GaSiO3 (P-31m) was studied in GGA-PBEsol, where its ΔHf equals -2.39 eV per atom.
Y3AuZn2Al3 (P-62m, hexagonal) was studied in DFT-LDA (remark: doubtful: it includes the strain energy of another functional's geometry), where its ΔHf equals -0.63 eV per atom.
Cr2NiCN (Cmc21, orthorhombic) was studied in GGA-PBEsol, where its ΔHf equals -0.18 eV per atom.
An isolated sheet of ZrSeTe (P63mc, hexagonal) (layer count 1) was studied in optB86b-vdW (remark: doubtful: it includes the strain energy of another functional's geometry), where its ΔHf equals -1.03 eV per atom.
Within PET-OMat-S (machine-learned potential), Pd2CuSn4 (R-3m, rhombohedral) is found to have a ΔHf of -0.31 eV per atom.
NbCoSi (P-62m, hexagonal) was studied in rSCAN (remark: doubtful: it includes the strain energy of another functional's geometry), where its ΔHf equals -0.57 eV per atom.
Within mBEEF, L12 PdCu3 (Pm-3m, cubic) (remark: doubtful: it includes the strain energy of another functional's geometry) is found to have a ΔHf of -0.12 eV per atom.
Within PET-OMat-S (machine-learned potential), Hf2RuPdBi2 (I-42d, tetragonal) is found to have a ΔHf of -0.41 eV per atom.
Within r²SCAN+D3(BJ)+SOC, Y3Ag2Al7 (R-3m, rhombohedral) is found to have a ΔHf of -0.52 eV per atom.
Within SevenNet-0 (machine-learned potential), RbGdTe4 (P4/nbm, tetragonal) is found to have a ΔHf of -1.00 eV per atom.
Within r²SCAN, Sc2VAlO6 (R3, rhombohedral) is found to have a ΔHf of -3.37 eV per atom.
RhCoAl2 (P4/mmm, tetragonal) was studied in r²SCAN (remark: doubtful), where its ΔHf equals -0.86 eV per atom.
CsKCuBrCl6 (I-4m2) was studied in GGA-PBEsol, where its ΔHf equals -1.06 eV per atom.
TaNb2WS8 (Imm2, orthorhombic) was studied in optB88-vdW (remark: doubtful: it includes the strain energy of another functional's geometry), where its ΔHf equals -1.25 eV per atom.
Within HSE06+D3(BJ), La2SeSTe4 (Amm2, orthorhombic) (remark: doubtful: it includes the strain energy of another functional's geometry) is found to have a ΔHf of -1.50 eV per atom.
Ir3PtAl4 (P4/mmm, tetragonal) was studied in DFT-LDA (remark: doubtful: it includes the strain energy of another functional's geometry), where its ΔHf equals -0.95 eV per atom.